Simulation summary

At the GGA-PBEsol level, a (110)-oriented orthorhombic ScCuSnS₃ surface (space group No. 36) (3.6 Å thick film) shows an ionization potential of 5.04 eV.
At the GGA-PBEsol level, a neutral mercury-on-cadmium antisite (site 1 of 2) in orthorhombic Cd₃HgSe₄ (space group No. 26) (32 atoms per supercell, pure elements as reference) shows a defect formation energy of 0.74 eV.
At the HSE12s level, a (010)-oriented film of V₃W₃Cr₂ (~8 Å thick ({110} of the parent tetragonal lattice), outermost V replaced by Mo) shows a work function of 4.91 eV.
At the PET-OMAD-S+D3(BJ) (machine-learned potential) level, InGaTeS (space group Pm) shows a volume of 26.2 Å³ per atom.
According to r²SCAN, Ni6AuAg3InSn (space group P3m1) has an energy of formation of 0.10 eV per atom.
At the OFR2 level, YNi2In (space group R-3m) shows a density of states within about 0.2 eV of the Fermi level of 0.642 states/eV per atom and a mean Fermi velocity of 4.752 10⁵ m/s.
According to HSE06, mercury replacing gold (12-fold site) in hexagonal Au₇Cu₂ (space group No. 189) (site fraction 1/21) has a density of states within about 0.4 eV of the Fermi level of 0.242 states/eV per atom.
According to TM, monoclinic SrZrSbAsO₈ (space group No. 8) (remark: doubtful: the cell and its end members may not have kept one structure) has an energy of mixing from SrZrAs2O8 and SrZrSb2O8 in the C2/m structure of 65.38 meV/atom.
According to evGW@r2SCAN, trigonal Mg₂Cd₂S₃Se (space group No. 156) has a calculated widest gap near the Fermi level of 2.765 eV and a calculated gap between filled and empty levels of 2.765 eV.
At the WC level, silver replacing cadmium in cubic rubidium cadmium trifluoride (site fraction 1/7) shows a net spin moment of the cell of 1 μB and a largest spin moment on one atom of 0.523 μB.
At the r2SCAN+D3(BJ) level, monoclinic Mo₂VSe₅Te (space group No. 8) shows a volume of 21.3 Å³ per atom.
At the vdW-DF3-opt1 level, a (010)-oriented orthorhombic SrMgZn₂F₈ surface (space group No. 65) (10.6 Å thick film) shows an ionization potential of 7.67 eV.